First-principles data

| Crystal | Symmetry | Method | Colour CIELAB (L*) | Colour CIELAB (a*) | Colour CIELAB (b*) | Colour CIELAB (C*) |
|---|---|---|---|---|---|---|
| orthorhombic SrAg₄Ga₂ | Cmmm, no. 65 | r²SCAN | 84 | 0.00 | 1 | 1 |
| monoclinic Hf₅O₂N₅ | C2/m, no. 12 | r²SCAN | 52 | 3 | -3 | 4 |
| orthorhombic NiRhAs | Pnma, no. 62 | r²SCAN | 76 | 0.00 | 0.00 | 0.00 |
| tetragonal Hf₃TaRh₂ | P4/mmm, no. 123 | r²SCAN | 78 | 4 | 11 | 12 |